Computed values

| compound | space group | functional | electronic DOS at the Fermi energy [per eV per atom] |
|---|---|---|---|
| YScIrPd | F-43m | r2SCAN | 0.46 |
| ScCo₂RhC | P4/mmm, tetragonal | r2SCAN | 0.19 |
| Li3Zn2 | R-3m | r2SCAN | 0.33 |
| Y5PtS4 | I4/mmm | r2SCAN | 0.49 |
| Ca4MgIr | C2/c | r2SCAN | 0.61 |
| Hf₂Rh₃In₂ | R-3m, rhombohedral | r2SCAN | 0.26 |
| CrGeTe4 | Imma | r²SCAN+rVV10 | 0.55 |
| Ni₇Pt₃ | C2/m, monoclinic | r2SCAN | 1.12 |